First-principles data

Formula; Space group; Method; Enthalpy of formation [eV per atom]
Cd₂Zn₄S₃Se₃; Cm; DFT-PBEsol; -0.67